Calculated properties

Formula  Symmetry  Case  Method  Remark  Defect formation enthalpy ΔHf [eV]
ordered Sn0.5Ge2Si0.5N4  F-43m, #216  neutral N vacancy (next to 3 Ge and 1 Si), 28-atom cell, from the pure elements  SevenNet-0+D3(BJ) (machine-learned potential)  -  2.48
Pt14VTa  P4/mmm, #123  neutral antisite vanadium on the Pt sublattice (site 5 of 5), 32-atom cell, from the pure elements  SevenNet-l3i5 (machine-learned potential)  -  -1.34
Ta2RuPt  I4/mmm  neutral Ta vacancy, 32-atom cell, from the pure elements  PET-OMAD-S (machine-learned potential)  -  2.46
Co2WSi3  P-4m2  neutral Co-on-Si antisite (site 2 of 3), 24-atom cell, from the pure elements  DFT-HSE06  doubtful: it includes the strain energy of another functional's geometry  2.58
CoNi2CuAl4  P4mm  neutral Ni-on-Al antisite (next to 6 Al, 4 Cu and 4 Ni), 32-atom cell, from the pure elements  DFT-PBEsol  -  0.64
Cu3SrO4  Pm-3n, #223  neutral F interstitial, 32-atom cell, from the pure elements  SevenNet-0 (machine-learned potential)  -  -0.70
HgZn3S4  R3m  neutral Zn-on-Hg antisite (site 1 of 2), 48-atom cell, from the pure elements  DFT-r2SCAN  -  -1.79
ZrTi3Au4  P4mm  neutral Ti vacancy (next to 6 Au, 6 Ti and 2 Zr), 32-atom cell, from the pure elements  BEEF-vdW  doubtful: it includes the strain energy of another functional's geometry  2.23
AlPdPt6  P4/mmm, #123  neutral Al vacancy, 32-atom cell, from the pure elements  DFT-r2SCAN  doubtful  3.50
In2Ga2Se3Te  Pm  neutral Se vacancy (site 2 of 6), 32-atom cell, from the pure elements  DFT (LDA)  doubtful: it includes the strain energy of another functional's geometry  2.41
AlIn6As6Sb  R3m, #160  neutral As vacancy (site 2 of 6), 42-atom cell, from the pure elements  DFT-r2SCAN  doubtful  2.83
UFe4Al8  C2/m  neutral H interstitial, 26-atom cell, from the pure elements  DFT-PBEsol  -  -0.22
Cu2Ge  P4/nmm  neutral Cu vacancy (12-fold site), 24-atom cell, Cu-rich  DFT-r2SCAN  -  0.69
CoFe14Ge  Cmmm, #65  neutral antisite Co on the Fe sublattice (site 1 of 6), 32-atom cell, from the pure elements  MACE-MPA-0 (machine-learned potential)  -  0.07
Na3Ba3PBi2  P31m  neutral P interstitial, 27-atom cell, from the pure elements  DFT-HSE06  doubtful: it includes the strain energy of another functional's geometry  0.29
CuBa2O2F2  I4/mmm, #139  neutral interstitial O, 35-atom cell, from the pure elements  DFT-HSE06  doubtful: it includes the strain energy of another functional's geometry  1.05